Ni₃Fe₅ [Cmm2, No. 35], at 12 GPa by r²SCAN => total magnetic moment per atom 1.88 Bohr magnetons per atom [experiment: Fe0.625Ni0.375 (alloy) at ambient pressure: saturation moment per atom 1.914 μB (2 K, mean moment, mainly fcc)]
nickel, -1.5% biaxial strain in the (111) plane by GGA-PBE => total magnetic moment per atom 0.61 Bohr magnetons per atom [experiment: unstrained Ni (fcc, Fm-3m): saturation moment per atom 0.616 μB (ground state, T = 0)]
MnZnO₂ [I4₁/amd, No. 141] by AM05 => total magnetic moment per atom 1.24 Bohr magnetons per atom
CaMn₂Sb₂ [P3̄m1, No. 164], -1.6% biaxial strain in the (0001) plane by BLYP => total magnetic moment per atom 0.00 Bohr magnetons per atom
IrCo [R-3m], +1.6% uniaxial strain along [11-20], other dimensions held by DFT-LDA (remark: not the ground state) => total magnetic moment per atom 0.72 Bohr magnetons per atom
Ni₃Cu₄ [C2/m, No. 12] by GGA-PBE => total magnetic moment per atom 0.04 Bohr magnetons per atom
La₂Mn₂O₃Se₂ [I4/mmm, No. 139], -3% uniaxial strain along [100], other dimensions held by r²SCAN => total magnetic moment per atom 0.00 Bohr magnetons per atom
TiNbO₄ [P4̄m2, No. 115] by r²SCAN => total magnetic moment per atom 0.17 Bohr magnetons per atom
TiHf₂TaO₈ [P2, No. 3] by GGA-PBE => total magnetic moment per atom 0.07 Bohr magnetons per atom
RbCoZn₃F₉ [P1, No. 1] by PBE+U => total magnetic moment per atom 0.21 Bohr magnetons per atom
PdNi [P6̄m2, No. 187], +2.25% biaxial strain in the (10-10) plane, other dimensions held by DFT-LDA => total magnetic moment per atom 0.51 Bohr magnetons per atom
BaFe₂PbO₆ [P4/mmm, No. 123], -2.4% biaxial strain in the (001) plane, other dimensions held by r²SCAN => total magnetic moment per atom 0.77 Bohr magnetons per atom